Relaxed structures from a DFT study of interstitial H in amorphous In-Ge oxide (In:Ge = 5:1)

They can include metastable forms and reference structures, such as a clean host or a free molecule. Learned potentials proposed many of the starting structures, and made any amorphous part.

A periodic cell (Ge10HIn50O95, charge -1), relaxed in r2SCAN:
156
Lattice="12.6658 0 0 0 12.6658 0 0 0 12.6658" pbc="T T T"
O 0.111 0.779 0.12
Ge 8.341 4.951 0.061
O 9.19 6.475 0.082
O 3.525 5.198 0.168
O 7.12 9.333 0.187
Ge 8.794 9.818 0.154
In 3.172 2.34 0.273
O 10.02 1.317 0.358
O 4.768 8.026 0.434
O 8.788 11.562 0.399
O 2.914 0.17 0.553
In 10.835 12.062 0.581
O 6.653 5.222 0.684
In 0.284 8.756 0.789
O 11.639 6.998 0.962
O 2.432 9.525 1.018
In 11.616 2.353 1.091
O 6.394 12.303 1.133
O 8.774 3.697 1.213
O 9.86 9.285 1.411
O 12.319 10.872 1.449
O 4.791 2.137 1.537
In 6.764 2.692 1.496
O 2.075 3.429 1.653
Ge 2.95 4.985 1.839
In 1.151 12.425 1.837
In 6.101 8.913 1.92
In 4.568 0.112 2.022
In 9.692 7.294 2.016
In 12.34 5.637 2.383
O 1.753 6.142 2.368
O 12.201 3.627 2.525
O 4.612 10.474 2.519
Ge 2.981 9.813 2.635
In 8.018 12.045 2.558
O 12.333 0.991 2.801
O 7.769 1.418 2.826
O 7.666 7.441 2.769
O 4.275 4.764 2.946
In 6.271 5.74 2.881
O 4.995 7.441 2.939
O 0.226 8.605 2.899
O 10.26 5.576 3.048
O 10.104 11.824 2.97
O 2.545 0.992 3.16
O 1.911 11.038 3.245
O 6.941 3.827 3.326
In 11.371 10.021 3.33
In 9.071 3.871 3.357
O 7.187 10.184 3.416
In 1.108 2.554 3.544
O 5.395 0.073 3.987
O 10.221 8.248 3.965
O 3.037 8.689 3.956
In 1.331 7.43 4.27
In 10.868 0.645 4.357
O 12.604 5.917 4.529
In 8.292 8.757 4.527
O 9.782 2.43 4.604
Ge 4.434 7.441 4.625
In 6.821 1.605 4.699
In 5.45 10.735 4.732
O 2.149 3.642 5.043
O 5.671 5.989 4.974
O 12.144 11.066 5.004
In 3.445 0.655 5.051
H 12.595 2.542 5.075
In 4.062 4.412 5.123
In 10.601 6.225 5.142
O 8.158 12.557 5.075
O 8.735 5.064 5.181
O 3.086 6.449 5.191
O 4.768 2.294 5.334
In 1.61 10.76 5.365
O 5.306 8.684 5.491
O 3.669 11.248 5.588
O 1.068 8.802 5.909
O 1.64 0.136 6.048
O 9.468 10.191 6.059
In 0.534 4.031 6.322
O 7.989 7.717 6.266
O 10.994 0.579 6.419
O 6.725 10.585 6.431
Ge 8.248 11.447 6.412
O 7.34 2.511 6.527
In 9.307 3.362 6.527
O 11.117 4.428 6.507
In 7.135 5.678 6.467
O 10.977 7.275 6.921
In 11.335 11.271 6.948
O 4.921 4.469 7.113
In 5.233 2.387 7.446
In 6.334 8.677 7.394
In 1.347 7.536 7.508
O 6.105 0.362 7.673
O 0.568 5.679 7.671
In 9.604 8.444 7.815
O 0.766 2.557 7.922
O 8.549 4.994 7.894
O 3.412 7.618 7.901
O 8.846 12.076 7.951
In 1.932 0.245 8.102
In 11.616 1.602 8.215
O 3.406 1.757 8.185
O 6.285 6.684 8.201
O 9.647 2.289 8.338
In 11.13 5.625 8.288
In 7.867 1.262 8.465
O 12.612 12.174 8.496
In 4.393 5.886 8.621
O 10.791 10.076 8.649
O 7.969 9.18 8.687
O 1.179 8.95 9.045
O 3.207 11.413 8.971
O 5.351 9.573 9.06
In 5.366 11.721 9.052
O 6.326 2.531 9.281
In 3.272 9.206 9.279
O 2.777 4.955 9.447
In 2.271 2.936 9.505
O 11.313 3.951 9.5
O 9.906 6.845 9.604
In 7.858 5.789 9.652
In 9.312 11.256 9.918
In 12.439 10.124 10.039
O 1.676 0.966 10.319
O 11.684 1.575 10.357
O 7.199 11.192 10.391
O 8.533 0.754 10.489
O 5.697 4.81 10.47
In 6.983 9.095 10.549
Ge 5.656 3.061 10.789
O 3.757 7.267 10.797
Ge 12.238 4.219 10.938
O 12.532 5.968 10.909
O 4.977 12.635 10.915
Ge 0.068 0.288 11.015
O 6.97 7.107 10.987
In 9.767 2.352 11.095
O 3.939 2.716 11.068
O 8.523 4.269 11.113
O 11.129 11.751 11.069
In 2.078 5.846 11.203
O 9.206 9.418 11.174
O 0.978 11.386 11.228
In 3.013 11.997 11.176
O 1.226 3.712 11.288
O 3.463 9.892 11.275
In 10.841 7.187 11.498
O 11.931 8.912 11.636
In 6.901 0.065 11.834
In 5.314 6.27 11.993
O 6.65 2.31 12.05
O 11.143 3.74 12.216
Ge 3.266 8.477 12.294
O 1.749 7.561 12.372

A periodic cell (Ge10HIn50O95, charge -1), relaxed in HSE06:
156
Lattice="12.6658 0 0 0 12.6658 0 0 0 12.6658" pbc="T T T"
O 0.122 0.754 0.099
Ge 8.319 4.957 0.054
O 9.207 6.455 0.085
O 3.529 5.237 0.177
O 7.146 9.337 0.186
Ge 8.814 9.826 0.152
In 3.217 2.288 0.315
O 10.055 1.315 0.392
O 4.766 8.039 0.433
O 8.847 11.555 0.447
O 2.929 0.138 0.579
In 10.879 12.064 0.559
O 6.651 5.271 0.67
In 0.282 8.742 0.806
O 11.648 6.986 0.979
O 2.424 9.508 1.024
In 11.677 2.346 1.063
O 6.444 12.279 1.096
O 8.744 3.697 1.199
O 9.872 9.256 1.388
In 6.775 2.665 1.512
O 12.32 10.886 1.473
O 4.821 2.067 1.569
O 2.116 3.413 1.638
Ge 2.954 4.977 1.832
In 6.111 8.906 1.899
In 1.151 12.436 1.874
In 4.629 0.035 1.986
In 9.701 7.288 2.009
In 12.348 5.637 2.39
O 1.754 6.117 2.373
O 12.243 3.632 2.48
O 4.621 10.457 2.489
In 8.053 12.035 2.543
Ge 2.988 9.809 2.626
O 12.303 0.997 2.788
O 7.679 7.437 2.758
O 7.728 1.383 2.855
O 4.271 4.765 2.949
In 6.264 5.738 2.87
O 5.035 7.445 2.949
O 0.238 8.618 2.905
O 10.265 5.575 3.042
O 10.101 11.799 3.059
O 2.474 1.014 3.184
O 1.941 11.04 3.25
O 6.952 3.846 3.289
In 9.059 3.899 3.341
In 11.392 10.025 3.36
O 7.188 10.185 3.407
In 1.084 2.571 3.567
O 3.056 8.666 3.918
O 5.374 0.04 3.968
O 10.217 8.262 3.957
In 10.838 0.689 4.342
In 1.353 7.426 4.262
O 12.596 5.953 4.507
In 8.287 8.748 4.481
O 9.766 2.461 4.577
Ge 4.452 7.431 4.62
In 6.791 1.558 4.726
In 5.47 10.719 4.737
In 3.434 0.615 5.012
O 2.114 3.685 5.045
O 5.678 5.971 4.978
H 12.576 2.546 5.077
In 4.041 4.404 5.121
In 10.614 6.229 5.131
O 12.191 10.982 5.059
O 8.128 12.555 5.118
O 8.745 5.086 5.168
O 3.106 6.45 5.176
O 4.741 2.252 5.342
In 1.639 10.724 5.372
O 5.297 8.676 5.5
O 3.683 11.221 5.551
O 1.139 8.765 5.911
O 1.68 0.087 6.076
O 9.475 10.21 6.1
O 7.976 7.762 6.232
O 11.016 0.587 6.384
In 0.53 4.044 6.355
In 7.179 5.743 6.439
O 6.723 10.581 6.444
Ge 8.24 11.447 6.443
O 7.318 2.519 6.516
In 9.29 3.38 6.498
O 11.111 4.442 6.49
O 10.918 7.274 6.912
In 11.367 11.312 6.953
O 4.808 4.426 7.114
In 5.202 2.377 7.449
In 6.319 8.676 7.402
In 1.358 7.541 7.531
O 6.098 0.372 7.705
O 0.532 5.715 7.664
In 9.607 8.534 7.739
O 0.759 2.585 7.932
O 8.545 5.021 7.881
O 3.404 7.61 7.945
O 8.822 12.093 7.976
In 1.936 0.246 8.116
In 11.611 1.631 8.208
O 3.395 1.75 8.227
O 6.264 6.666 8.157
O 9.643 2.284 8.26
In 11.091 5.638 8.272
In 7.857 1.298 8.461
O 12.598 12.256 8.499
In 4.382 5.862 8.593
O 10.808 10.114 8.645
O 7.964 9.131 8.675
O 1.176 8.971 9.04
O 3.205 11.409 8.977
O 5.353 9.585 9.067
In 5.351 11.725 9.059
O 6.295 2.531 9.289
In 3.273 9.207 9.298
In 2.275 2.938 9.523
O 11.318 3.967 9.471
O 2.785 4.956 9.475
In 7.89 5.819 9.645
O 9.924 6.821 9.641
In 9.319 11.304 9.927
In 12.418 10.083 10.066
O 1.671 0.963 10.325
O 11.657 1.577 10.354
O 7.204 11.215 10.383
O 8.525 0.793 10.496
O 5.684 4.819 10.479
In 7.015 9.119 10.541
Ge 5.644 3.08 10.797
O 3.74 7.282 10.825
Ge 12.235 4.207 10.908
O 12.545 5.946 10.94
O 6.959 7.128 10.947
O 4.952 12.608 10.926
Ge 0.06 0.29 10.978
O 3.94 2.72 11.113
O 8.508 4.273 11.113
O 11.126 11.759 11.063
In 9.762 2.341 11.164
In 2.083 5.833 11.228
O 9.198 9.483 11.159
O 0.956 11.386 11.18
In 2.988 11.982 11.18
O 1.21 3.701 11.264
O 3.426 9.887 11.284
In 10.87 7.139 11.516
O 11.914 8.89 11.661
In 6.872 0.087 11.802
In 5.316 6.296 11.974
O 6.623 2.317 12.063
O 11.151 3.717 12.193
Ge 3.255 8.468 12.299
O 1.738 7.559 12.38

A periodic cell (Ge10HIn50O95, charge +1), relaxed in r2SCAN:
156
Lattice="12.6658 0 0 0 12.6658 0 0 0 12.6658" pbc="T T T"
Ge 8.307 4.987 0.06
O 3.535 5.218 0.147
O 9.162 6.505 0.09
Ge 8.76 9.828 0.149
O 0.081 0.777 0.168
In 3.181 2.33 0.175
O 7.085 9.352 0.186
O 8.755 11.58 0.388
O 10.001 1.308 0.463
O 4.74 8.008 0.485
O 2.888 0.181 0.571
In 10.814 12.035 0.591
O 6.624 5.244 0.692
In 0.272 8.745 0.812
O 11.622 7.005 0.983
O 2.415 9.527 1.041
O 6.338 12.299 1.11
In 11.61 2.348 1.155
O 8.753 3.712 1.19
O 9.822 9.31 1.415
O 4.765 2.155 1.498
In 6.739 2.714 1.481
O 12.303 10.865 1.485
O 2.082 3.44 1.555
Ge 2.957 5 1.802
In 1.126 12.404 1.846
In 6.087 8.911 1.938
In 4.547 0.14 2.037
In 9.669 7.317 2.015
In 12.337 5.647 2.386
O 1.746 6.12 2.376
In 7.977 12.039 2.487
O 12.214 3.631 2.595
O 4.595 10.474 2.576
Ge 2.966 9.8 2.654
O 7.729 1.406 2.809
O 7.641 7.454 2.788
O 12.388 1.024 2.924
In 6.229 5.749 2.908
O 0.237 8.595 2.927
O 4.224 4.739 2.974
O 10.278 5.602 3.042
O 4.962 7.452 2.997
O 10.079 11.809 2.953
O 2.591 0.978 3.172
In 1.217 2.581 3.347
O 6.927 3.838 3.318
In 9.051 3.929 3.314
O 1.912 11.049 3.265
In 11.381 10.016 3.365
O 7.162 10.222 3.425
O 5.383 0.076 4.029
O 10.221 8.257 3.964
O 3.008 8.726 4.027
In 10.667 0.638 4.33
In 1.331 7.405 4.285
In 8.305 8.822 4.512
O 9.794 2.497 4.55
O 12.63 5.873 4.581
In 6.811 1.638 4.681
Ge 4.423 7.424 4.686
In 5.373 10.737 4.755
O 1.947 3.506 5.048
O 5.641 5.973 5.028
O 8.296 0.004 5.122
In 3.447 0.685 5.056
In 3.953 4.386 5.13
O 8.752 5.108 5.149
In 10.614 6.265 5.128
O 12.168 10.979 5.075
O 3.056 6.408 5.189
O 4.711 2.328 5.312
In 1.599 10.625 5.34
O 5.231 8.715 5.553
O 3.573 11.335 5.669
O 1.037 8.725 5.94
H 0.599 0.51 5.996
O 9.476 10.237 6.043
O 1.513 0.136 6.082
O 7.981 7.788 6.248
O 11.416 0.704 6.275
In 0.558 4.252 6.399
In 7.215 5.774 6.428
O 6.723 10.636 6.396
Ge 8.251 11.485 6.405
O 7.283 2.599 6.482
In 9.287 3.394 6.458
O 11.141 4.408 6.476
O 10.929 7.265 6.929
In 11.302 11.37 6.979
O 4.622 4.401 7.143
In 5.215 2.396 7.435
In 6.338 8.708 7.4
In 1.284 7.581 7.613
O 6.138 0.383 7.669
O 0.477 5.752 7.821
In 9.621 8.498 7.824
O 0.783 2.662 7.869
O 8.622 5.052 7.884
O 3.369 7.637 7.912
O 8.953 12.13 7.906
O 3.379 1.686 8.132
O 6.272 6.659 8.147
In 1.929 0.193 8.232
O 9.656 2.262 8.165
In 11.639 1.744 8.267
In 10.98 5.601 8.296
In 7.882 1.296 8.465
O 12.579 12.287 8.536
In 4.359 5.904 8.589
O 7.97 9.236 8.665
O 10.806 10.125 8.659
O 3.209 11.392 9.001
In 5.356 11.752 9.049
O 1.181 9.024 9.098
O 5.353 9.596 9.057
O 6.345 2.581 9.241
In 3.289 9.187 9.33
In 2.297 2.966 9.453
O 11.27 3.93 9.511
O 2.757 4.99 9.457
In 7.83 5.807 9.646
O 9.872 6.881 9.631
In 9.314 11.305 9.919
In 12.405 10.128 10.102
O 1.676 0.998 10.35
O 11.664 1.616 10.414
O 7.191 11.252 10.352
O 8.548 0.803 10.486
O 5.722 4.848 10.45
In 6.986 9.142 10.537
Ge 5.683 3.1 10.758
O 3.737 7.303 10.811
O 4.948 0.002 10.908
Ge 12.229 4.181 10.942
Ge 0.054 0.317 11.039
O 3.963 2.75 10.996
O 12.507 5.934 10.956
O 6.949 7.151 10.959
O 8.519 4.294 11.119
O 11.12 11.776 11.093
In 9.735 2.361 11.238
In 2.047 5.855 11.206
O 9.176 9.473 11.161
O 0.965 11.414 11.244
In 3.011 11.976 11.224
O 1.229 3.692 11.257
O 3.482 9.9 11.319
In 10.838 7.164 11.514
O 11.89 8.914 11.678
In 6.867 0.088 11.82
O 6.654 2.329 12.029
In 5.312 6.305 11.977
O 11.159 3.726 12.262
Ge 3.255 8.475 12.321
O 1.732 7.564 12.391

A periodic cell (Ge10HIn50O95, charge +1), relaxed in HSE06:
156
Lattice="12.6658 0 0 0 12.6658 0 0 0 12.6658" pbc="T T T"
O 0.093 0.754 0.15
Ge 8.29 4.981 0.059
O 9.18 6.473 0.1
Ge 8.773 9.835 0.143
In 3.236 2.284 0.221
O 3.535 5.251 0.16
O 7.103 9.357 0.181
O 8.799 11.573 0.425
O 10.034 1.306 0.489
O 4.736 8.023 0.478
O 2.903 0.154 0.588
In 10.844 12.038 0.579
O 6.624 5.282 0.681
In 0.268 8.732 0.825
O 11.629 6.997 1.001
O 2.407 9.513 1.042
In 11.663 2.346 1.114
O 6.378 12.288 1.09
O 8.729 3.705 1.188
O 9.826 9.285 1.392
O 4.795 2.096 1.541
In 6.753 2.684 1.504
O 12.3 10.881 1.504
O 2.128 3.42 1.553
Ge 2.959 4.996 1.8
In 6.089 8.91 1.912
In 1.127 12.413 1.87
In 4.59 0.077 2.021
In 9.675 7.312 2.007
In 12.332 5.649 2.4
O 1.739 6.094 2.381
O 12.25 3.637 2.538
In 8.006 12.031 2.481
Ge 2.967 9.798 2.642
O 4.596 10.466 2.556
O 7.698 1.376 2.845
O 7.649 7.453 2.769
O 12.388 1.046 2.912
In 6.226 5.747 2.895
O 0.243 8.61 2.932
O 4.218 4.745 2.978
O 10.271 5.604 3.043
O 4.999 7.455 2.998
O 10.082 11.802 3.016
O 2.554 0.986 3.179
In 1.219 2.6 3.345
O 6.936 3.857 3.288
In 9.04 3.945 3.311
O 1.927 11.047 3.264
In 11.396 10.023 3.391
O 7.158 10.222 3.41
O 5.37 0.047 4.022
O 10.21 8.278 3.957
O 3.021 8.702 3.985
In 10.672 0.677 4.316
In 1.345 7.402 4.274
O 9.785 2.517 4.537
In 8.282 8.8 4.455
O 12.612 5.911 4.557
In 6.798 1.586 4.717
Ge 4.439 7.411 4.674
In 5.381 10.719 4.758
In 3.447 0.652 5.02
O 1.912 3.547 5.04
O 5.649 5.968 5.025
In 3.938 4.377 5.125
In 10.617 6.264 5.124
O 12.202 10.93 5.117
O 8.271 -0.001 5.162
O 8.755 5.118 5.151
O 3.073 6.407 5.172
O 4.687 2.295 5.326
In 1.619 10.604 5.336
O 5.214 8.709 5.555
O 3.578 11.316 5.637
O 1.099 8.703 5.934
H 0.642 0.503 6.002
O 1.544 0.122 6.103
O 9.488 10.261 6.086
O 11.421 0.711 6.245
O 7.956 7.826 6.206
In 9.275 3.407 6.447
In 0.549 4.252 6.434
In 7.236 5.815 6.416
O 6.721 10.629 6.4
Ge 8.24 11.486 6.434
O 7.27 2.591 6.482
O 11.136 4.425 6.469
O 10.864 7.269 6.921
In 11.332 11.415 6.983
O 4.562 4.376 7.134
In 5.191 2.39 7.443
In 6.318 8.704 7.402
In 1.305 7.594 7.621
O 6.125 0.391 7.697
In 9.617 8.609 7.71
O 0.452 5.795 7.791
O 0.785 2.682 7.881
O 8.604 5.065 7.879
O 3.369 7.633 7.95
O 8.908 12.135 7.941
O 9.654 2.247 8.117
O 6.253 6.652 8.117
In 1.932 0.208 8.25
O 3.374 1.696 8.184
In 11.639 1.78 8.274
In 10.957 5.627 8.286
In 7.87 1.321 8.466
O 12.571 12.368 8.529
In 4.353 5.886 8.564
O 7.964 9.177 8.649
O 10.821 10.165 8.65
O 3.205 11.397 8.999
O 1.178 9.04 9.088
O 5.353 9.609 9.059
In 5.344 11.755 9.059
O 6.315 2.574 9.255
In 3.289 9.195 9.34
In 2.302 2.97 9.482
O 11.305 3.943 9.465
O 2.773 4.991 9.48
In 7.863 5.831 9.65
O 9.887 6.823 9.686
In 9.317 11.347 9.933
In 12.386 10.087 10.121
O 1.668 0.995 10.359
O 11.641 1.618 10.418
O 7.192 11.264 10.351
O 8.533 0.828 10.496
O 5.717 4.852 10.464
In 7.014 9.154 10.521
Ge 5.678 3.115 10.772
O 3.724 7.311 10.835
Ge 12.227 4.172 10.913
O 6.939 7.167 10.929
O 4.925 12.638 10.921
Ge 0.044 0.316 11.009
O 3.966 2.755 11.045
O 12.522 5.915 10.979
O 8.498 4.282 11.127
O 9.17 9.525 11.147
O 11.117 11.782 11.09
O 1.215 3.687 11.238
In 2.053 5.844 11.225
O 0.944 11.412 11.192
In 2.986 11.963 11.226
In 9.722 2.346 11.285
O 3.441 9.894 11.321
In 10.861 7.118 11.535
O 11.879 8.889 11.696
In 6.838 0.096 11.801
O 6.624 2.326 12.048
In 5.315 6.326 11.963
O 11.159 3.707 12.229
Ge 3.243 8.467 12.32
O 1.723 7.559 12.398

A periodic cell (Ge10HIn50O95, charge +1), relaxed in r2SCAN:
156
Lattice="12.6658 0 0 0 12.6658 0 0 0 12.6658" pbc="T T T"
O 0.11 0.782 0.136
Ge 8.304 4.987 0.077
O 9.162 6.502 0.108
In 3.223 2.334 0.19
O 3.54 5.247 0.15
O 7.105 9.351 0.214
Ge 8.783 9.805 0.175
O 8.794 11.559 0.4
O 2.929 0.184 0.524
O 10.04 1.329 0.477
O 4.747 8.054 0.453
In 10.841 12.057 0.58
O 6.624 5.254 0.706
In 0.276 8.726 0.819
O 11.627 6.976 1.007
O 2.42 9.551 1.038
In 11.68 2.362 1.127
O 6.368 12.361 1.112
O 8.742 3.701 1.204
O 9.838 9.279 1.447
O 4.795 2.17 1.522
In 6.779 2.672 1.453
O 2.096 3.451 1.535
O 12.309 10.872 1.466
Ge 2.959 5.021 1.802
In 1.194 12.357 1.768
In 6.098 8.891 1.945
In 9.68 7.276 2.045
In 4.556 0.148 2.051
In 12.337 5.613 2.418
O 1.737 6.125 2.379
In 8.024 12.06 2.455
O 12.254 3.588 2.632
O 4.622 10.469 2.555
Ge 2.987 9.804 2.655
O 7.647 7.438 2.808
O 12.524 1.003 2.866
O 7.752 1.405 2.853
In 6.245 5.707 2.912
O 4.971 7.405 2.949
O 0.213 8.614 2.925
O 4.213 4.729 2.979
O 10.094 11.84 2.992
O 2.671 0.95 3.133
O 10.266 5.532 3.053
In 1.32 2.561 3.336
O 6.932 3.783 3.331
In 9.099 3.793 3.344
In 11.34 10.008 3.326
O 1.919 11.041 3.257
O 7.207 10.245 3.439
O 5.405 0.098 4.028
O 10.211 8.236 3.988
O 3.03 8.683 3.981
In 11.08 0.547 4.333
In 1.309 7.452 4.292
In 8.283 8.782 4.531
In 6.632 1.812 4.591
O 9.851 2.328 4.577
O 12.614 5.912 4.589
Ge 4.423 7.418 4.641
In 5.421 10.735 4.72
O 1.933 3.551 5.036
O 5.638 5.947 5.007
O 12.095 11.126 4.988
In 3.422 0.622 5.091
In 3.919 4.414 5.144
O 8.748 5.032 5.148
In 10.587 6.235 5.138
O 3.048 6.433 5.191
O 4.634 2.34 5.314
O 8.15 0.032 5.361
In 1.581 10.762 5.362
H 8.88 0.659 5.526
O 5.311 8.676 5.478
O 3.651 11.239 5.62
O 0.998 8.832 5.915
O 1.582 0.14 6.03
O 9.449 10.231 6.096
O 7.98 7.74 6.264
O 10.948 0.611 6.397
O 7.252 2.635 6.421
In 0.547 4.232 6.411
In 7.194 5.715 6.427
O 6.675 10.624 6.447
In 9.288 3.344 6.468
O 11.13 4.381 6.474
Ge 8.215 11.386 6.604
O 10.917 7.251 6.932
In 11.323 11.311 6.986
O 4.637 4.425 7.137
In 5.198 2.409 7.435
In 6.304 8.661 7.393
In 1.255 7.615 7.559
O 6.13 0.411 7.704
O 0.474 5.77 7.794
O 0.725 2.645 7.875
O 8.616 5.048 7.888
O 3.347 7.656 7.879
In 9.608 8.444 7.888
In 1.903 0.236 8.098
O 6.254 6.637 8.149
O 8.867 12.109 8.052
O 3.372 1.733 8.156
In 11.59 1.673 8.239
O 9.607 2.296 8.247
In 10.974 5.587 8.294
In 7.849 1.305 8.547
O 12.564 12.275 8.504
In 4.324 5.922 8.583
O 7.943 9.241 8.648
O 10.798 10.094 8.675
O 5.337 9.584 9.048
O 3.182 11.416 8.957
In 5.33 11.734 9.02
O 1.157 9.008 9.09
O 6.342 2.645 9.231
In 3.261 9.21 9.298
In 2.261 2.966 9.46
O 11.24 3.95 9.543
O 2.736 4.993 9.45
In 7.805 5.784 9.649
O 9.861 6.881 9.633
In 9.316 11.296 9.992
In 12.403 10.115 10.111
O 1.656 0.999 10.305
O 11.642 1.602 10.391
O 7.182 11.233 10.382
O 8.533 0.809 10.548
O 5.71 4.871 10.466
In 6.977 9.139 10.539
Ge 5.662 3.124 10.755
O 3.734 7.315 10.793
O 4.942 0.02 10.864
Ge 12.224 4.219 10.948
Ge 0.06 0.324 11.007
O 3.948 2.767 10.999
O 12.506 5.967 10.955
O 6.957 7.153 10.964
O 8.513 4.296 11.136
O 11.12 11.769 11.094
In 2.995 12.01 11.15
In 9.75 2.379 11.233
In 2.05 5.874 11.2
O 9.181 9.441 11.181
O 0.958 11.419 11.232
O 1.215 3.711 11.259
O 3.455 9.924 11.287
In 10.822 7.17 11.525
O 11.88 8.913 11.698
In 6.833 0.093 11.804
O 6.629 2.336 12.012
In 5.308 6.328 11.985
O 11.168 3.747 12.276
Ge 3.252 8.509 12.302
O 1.74 7.582 12.386

A periodic cell (Ge10HIn50O95, charge +1), relaxed in HSE06:
156
Lattice="12.6658 0 0 0 12.6658 0 0 0 12.6658" pbc="T T T"
O 0.116 0.766 0.122
Ge 8.289 4.989 0.071
O 9.182 6.48 0.105
In 3.283 2.285 0.226
O 3.541 5.276 0.157
O 7.119 9.349 0.216
Ge 8.79 9.808 0.17
O 8.826 11.552 0.429
O 2.934 0.161 0.542
O 10.069 1.328 0.499
O 4.742 8.063 0.451
In 10.861 12.058 0.569
O 6.629 5.297 0.7
In 0.272 8.712 0.826
O 11.634 6.968 1.015
O 2.415 9.534 1.039
In 11.723 2.362 1.089
O 6.388 12.346 1.101
O 8.719 3.704 1.199
O 9.846 9.259 1.42
In 6.803 2.633 1.475
O 2.154 3.423 1.534
O 12.307 10.89 1.48
O 4.832 2.118 1.557
Ge 2.969 5.011 1.796
In 1.192 12.365 1.795
In 6.103 8.881 1.928
In 9.69 7.276 2.033
In 4.583 0.102 2.06
In 12.343 5.617 2.42
O 1.74 6.095 2.378
In 8.036 12.039 2.449
O 4.624 10.461 2.543
O 12.302 3.596 2.564
Ge 2.99 9.8 2.644
O 7.664 7.427 2.799
O 12.522 1.017 2.874
O 7.735 1.365 2.879
In 6.251 5.694 2.907
O 0.218 8.624 2.921
O 4.217 4.732 2.98
O 10.271 5.54 3.048
O 5.016 7.399 2.955
O 10.086 11.823 3.036
O 2.663 0.947 3.14
In 1.328 2.567 3.33
O 6.948 3.779 3.316
In 9.094 3.829 3.335
In 11.36 10.016 3.345
O 1.927 11.031 3.253
O 7.207 10.232 3.436
O 3.047 8.647 3.93
O 5.415 0.075 4.035
O 10.209 8.254 3.976
In 11.037 0.583 4.306
In 1.326 7.453 4.277
O 9.865 2.38 4.546
In 8.281 8.761 4.498
In 6.641 1.784 4.616
O 12.607 5.946 4.56
Ge 4.439 7.402 4.63
In 5.43 10.712 4.721
O 1.906 3.573 5.026
O 5.646 5.932 5.008
O 12.114 11.102 5.015
In 3.432 0.595 5.074
In 3.907 4.401 5.133
O 8.756 5.055 5.146
In 10.602 6.243 5.126
O 3.065 6.428 5.175
O 4.632 2.314 5.323
O 8.187 0.031 5.438
In 1.586 10.76 5.357
O 5.288 8.666 5.487
O 3.652 11.218 5.572
H 8.94 0.605 5.666
O 1.052 8.821 5.9
O 1.626 0.117 6.054
O 7.954 7.775 6.241
O 9.457 10.227 6.153
O 10.916 0.618 6.36
O 7.248 2.627 6.423
In 9.281 3.362 6.446
In 0.543 4.231 6.433
In 7.221 5.765 6.413
O 11.129 4.399 6.461
O 6.667 10.62 6.451
Ge 8.208 11.362 6.644
O 10.865 7.255 6.92
In 11.326 11.345 6.982
O 4.559 4.395 7.13
In 5.175 2.405 7.444
In 6.286 8.662 7.395
In 1.267 7.636 7.558
O 6.112 0.42 7.738
O 0.46 5.809 7.756
O 0.715 2.666 7.883
O 8.599 5.066 7.885
O 3.337 7.658 7.911
In 9.616 8.495 7.872
In 1.901 0.245 8.112
O 6.228 6.628 8.121
O 8.831 12.107 8.09
O 3.36 1.74 8.191
In 11.582 1.698 8.233
O 9.598 2.289 8.196
In 10.958 5.609 8.274
In 7.838 1.327 8.541
In 4.304 5.91 8.543
O 12.546 12.344 8.477
O 7.929 9.219 8.635
O 10.812 10.124 8.675
O 5.332 9.599 9.049
O 3.176 11.421 8.963
In 5.313 11.74 9.037
O 1.152 9.03 9.075
O 6.316 2.64 9.241
In 3.257 9.217 9.309
In 2.261 2.97 9.481
O 11.258 3.971 9.499
O 2.753 4.992 9.476
In 7.809 5.796 9.646
O 9.873 6.885 9.637
In 9.31 11.337 10.013
In 12.386 10.087 10.124
O 1.642 1 10.308
O 11.616 1.604 10.387
O 7.173 11.243 10.396
O 5.721 4.873 10.484
In 6.994 9.153 10.525
O 8.513 0.832 10.555
Ge 5.66 3.137 10.767
O 3.72 7.325 10.818
O 4.912 -0.001 10.882
Ge 12.213 4.218 10.917
O 6.946 7.169 10.933
Ge 0.045 0.33 10.985
O 3.953 2.775 11.039
O 12.505 5.958 10.967
O 8.502 4.294 11.138
O 11.112 11.781 11.094
O 1.193 3.717 11.234
In 2.053 5.866 11.216
O 9.17 9.487 11.169
O 0.932 11.424 11.182
In 2.967 11.997 11.155
In 9.738 2.361 11.274
O 3.415 9.918 11.289
In 10.835 7.145 11.527
O 11.871 8.898 11.709
In 6.797 0.101 11.796
O 6.605 2.334 12.03
In 5.309 6.347 11.972
O 11.164 3.725 12.24
Ge 3.242 8.5 12.303
O 1.73 7.577 12.389
